Computed values

- MoOCl4(a) → MoCl4(a) + O(a) on the Mo(110) surface with a preadsorbed hydrogen density of 5.3 atoms/nm², 1.12 nm² cell: optB88-vdW//rev-vdW-DF2 (remark: the same calculation in rev-vdW-DF2 missed its lab check on clean surfaces' barriers; the saddle has no imaginary mode on a rigid slab; any barrier to entering the layer is left out; the top lies below the separated reactants or products) energy of the transition state relative to the gas-phase reactant -5.79 eV